Computed values

| compound | space group | case | theory | remark | result |
|---|---|---|---|---|---|
| Cr4PtPd2Ni3 | P4mm | - | GGA-PBEsol | not the ground state | lowest Γ-point phonon frequency excluding acoustic modes (imaginary reported as negative) 58.17 1/cm |
| BaPdS2 | Cmcm | - | rSCAN | - | computed direct band gap 0.553 eV |
| lead zirconium oxide (Pb2Zr3O8) | C2/m | +1% equibiaxial strain in (010) | GGA-PBEsol | - | mean atomic volume 15.8 Å3/atom |
| hafnium niobium tin sulfide (Hf2NbSnS8) | P2/m | ε_[001] = -2%, uniaxial | HSE06+D3(BJ) | - | D(E) averaged from about 0.4 eV below to about 0.4 eV above E_F 0.183 states/eV per atom; E_strained − E_unstrained 3.452 meV atom⁻¹; uniaxial stress (tension positive) -2.845 GPa |
| Cu2HgPbS2Te2 | Fmm2 | - | optB88-vdW | - | D(E) averaged from about 0.2 eV below to about 0.2 eV above E_F 0.416 states/eV per atom |
| AgCuLa2O8Sr2 | Amm2 | - | MACE-MPA-0 (machine-learned potential) | - | mean atomic volume 14.2 Å3/atom |
| barium vanadium oxide (BaV3O8) | C2/m | - | GGA-PBEsol | doubtful: the average over energy may be far from the value at the Fermi level itself, and can even change the other way | D(E) averaged from about 0.4 eV below to about 0.4 eV above E_F 0.308 states/eV per atom |
| Li3S3TaTe | R3m | - | GGA-PBEsol | - | lowest Γ-point phonon frequency excluding acoustic modes (imaginary reported as negative) 52.85 1/cm; average high-frequency dielectric constant 3.507; static refractive index n(0) averaged over directions 1.873; optical anisotropy Δn (n_e − n_o) 0.089 |
| tungsten iridium cobalt silicide (W2IrCo2Si4) | P3m1 | - | GGA-PBEsol | - | lowest Γ-point phonon frequency excluding acoustic modes (imaginary reported as negative) 76.59 1/cm |
| SrSiTaVO8 | P3 | - | GGA-PBEsol | - | computed direct band gap 3.153 eV |
| intermetallic Ta2NbMo3 | R-3m | - | HSE | - | computed energy gap 0.00 eV |
| MgZrRuRh | P-42m | - | MACE-MPA-0 (machine-learned potential) | - | mean atomic volume 16.4 Å3/atom |